First-principles data

ωB97M-V/SMD//B3LYP-D4 run on TS2 structure on the Ge–Si cleavage pathway of Ge(SiH3)(OH)2-SiH3 (a molecular model of SiGe) reacting with NH3 in water, 3 further explicit waters, etchant at 1 mol/L, direct path with no adduct; at this point: H transfer finished: intrinsic atomic orbital charge on the central Ge = 1.26 e, intrinsic atomic orbital charge on the leaving Si = -0.05 e
ωB97M-V/SMD//B3LYP-D4 run on the third transition state in the aqueous cleavage of the Ge-Si bond of Ge(SiH3)(OH)2-SiH3 (a cluster model of SiGe) by HF2⁻ with NH4⁺, 3 further explicit waters, etchant at 1 mol/L, its parts already together, associative path; at this point: H transfer finished: intrinsic atomic orbital charge on the central Ge = 1.35 e, intrinsic atomic orbital charge on the leaving Si = -0.09 e
ωB97M-V/SMD//B3LYP-D4 run on second intermediate in the aqueous oxidation of the Ge-Si bond of Ge(OSiH3)2(SiH3)-SiH3 (a cluster model of SiGe under its native oxide) by HO2⁻, 3 further explicit waters, etchant at 1 mol/L, multistep oxidation; at this point: with the bond broken and nothing in its place finished: intrinsic atomic orbital charge on the central Ge = 0.42 e, intrinsic atomic orbital charge on the leaving Si = 1.01 e
ωB97M-V/SMD//B3LYP-D4 run on third transition state in the aqueous cleavage of the Ge-H bond of GeH3-H by OH⁻, 3 further explicit waters, etchant at 1 mol/L, associative path; at this point: H transfer finished: intrinsic atomic orbital charge on the central Ge = 0.79 e, intrinsic atomic orbital charge on the leaving H = -0.51 e
ωB97M-V/SMD//B3LYP-D4 run on second intermediate along the pathway by which HF breaks the Ge–Si bond of Ge(SiH3)(OH)2-SiH3 (a cluster representing SiGe) in water, 3 further explicit waters, etchant at 1 mol/L, associative path; at this point: with the bond broken and a new group on the center finished: intrinsic atomic orbital charge on the central Ge = 1.38 e, intrinsic atomic orbital charge on the leaving Si = -0.23 e, Ge-F Wiberg bond order (new bond) = 0.59
ωB97M-V/SMD//B3LYP-D4 run on the second intermediate in the aqueous cleavage of the Ge-Si bond of Ge(GeH3)(SiH3)(OH)-SiH3 (a cluster model of SiGe) by OH⁻, 3 further explicit waters, etchant at 1 mol/L, associative path; at this point: with the bond broken and a new group on the center finished: intrinsic atomic orbital charge on the central Ge = 0.85 e, intrinsic atomic orbital charge on the leaving Si = -0.27 e
ωB97M-V/SMD//B3LYP-D4 run on the intermediate in the aqueous oxidation of the Ge-Si bond of Ge(OSiH3)2(SiH3)-SiH3 (a cluster model of SiGe under its native oxide) by H2O2, 3 further explicit waters, etchant at 1 mol/L, multistep oxidation; at this point: with the bond broken and nothing in its place finished: intrinsic atomic orbital charge on the central Ge = 0.40 e, intrinsic atomic orbital charge on the leaving Si = 1.01 e
ωB97M-V/SMD//B3LYP-D4 run on the third transition state in the aqueous cleavage of the Ge-H bond of Ge(SiH3)(OH)2-H (a cluster model of SiGe) by OH⁻, 3 further explicit waters, etchant at 1 mol/L, associative path; at this point: H transfer finished: intrinsic atomic orbital charge on the central Ge = 1.29 e, intrinsic atomic orbital charge on the leaving H = -0.42 e
ωB97M-V/SMD//B3LYP-D4 run on the second transition state in the aqueous cleavage of the Ge-Si bond of Ge(OSiH3)2(SiH3)-SiH3 (a cluster model of SiGe under its native oxide) by water, 3 further explicit waters, in pure water, direct path with no adduct; at this point: 2 H transfers finished: intrinsic atomic orbital charge on the central Ge = 1.30 e, intrinsic atomic orbital charge on the leaving Si = -0.08 e
ωB97M-V/SMD//B3LYP-D4 run on the second transition state in the aqueous oxidation of the Ge-Si bond of GeH2(SiH3)-SiH3 (a cluster model of SiGe) by H2O2 with F⁻, 3 further explicit waters, etchant at 1 mol/L, its parts already together, multistep oxidation; at this point: Ge-Si breaks finished: intrinsic atomic orbital charge on the central Ge = -0.44 e, intrinsic atomic orbital charge on the leaving Si = 1.07 e
ωB97M-V/SMD//B3LYP-D4 run on second transition state in the aqueous cleavage of the Ge-Si bond of GeH2(SiH3)-SiH3 (a cluster model of SiGe) by water (helped by ethylenediamine), 3 further explicit waters, etchant at 1 mol/L, direct path with no adduct; at this point: H transfer finished: intrinsic atomic orbital charge on the central Ge = 0.62 e, intrinsic atomic orbital charge on the leaving Si = 0.01 e
ωB97M-V/SMD//B3LYP-D4 run on second intermediate in the aqueous cleavage of the Ge-Si bond of GeH(GeH3)(SiH3)-SiH3 (a cluster model of SiGe) by F⁻, 3 further explicit waters, etchant at 1 mol/L, direct path with no adduct; at this point: with the bond broken and a new group on the center finished: intrinsic atomic orbital charge on the central Ge = 0.54 e, intrinsic atomic orbital charge on the leaving Si = -0.27 e
ωB97M-V/SMD//B3LYP-D4 run on intermediate in the aqueous cleavage of the Ge-Ge bond of GeH(GeH3)(SiH3)-GeH3 (a cluster model of SiGe) by OH⁻, 3 further explicit waters, etchant at 1 mol/L, direct path with no adduct; at this point: with the bond broken and a new group on the center finished: intrinsic atomic orbital charge on the central Ge = 0.50 e, intrinsic atomic orbital charge on the leaving Ge = -0.39 e, Ge-O Wiberg bond order (new bond) = 0.71
ωB97M-V/SMD//B3LYP-D4 run on fifth transition state in the aqueous cleavage of the Ge-Sn bond of GeF3-SnH3 (a cluster model of GeSn) by F⁻, 3 further explicit waters, etchant at 1 mol/L, associative path; at this point: 2 H transfers finished: intrinsic atomic orbital charge on the central Ge = 1.85 e, intrinsic atomic orbital charge on the leaving Sn = 0.15 e
ωB97M-V/SMD//B3LYP-D4 run on the intermediate in the aqueous cleavage of the Ge-F bond of [GeF5-F]²⁻ by OH⁻, 3 further explicit waters, etchant at 1 mol/L, dissociative path; at this point: with the bond broken and nothing in its place (remark: continuum solvation is poor at so high a charge) finished: intrinsic atomic orbital charge on the central Ge = 1.97 e, intrinsic atomic orbital charge on the leaving F = -0.74 e
ωB97M-V/SMD//B3LYP-D4 run on third transition state in the aqueous cleavage of the Ge-Si bond of Ge(OSiH3)3-SiH3 (a cluster model of SiGe under its native oxide) by OH⁻, 3 further explicit waters, etchant at 1 mol/L, associative path; at this point: H transfer finished: intrinsic atomic orbital charge on the central Ge = 1.75 e, intrinsic atomic orbital charge on the leaving Si = -0.10 e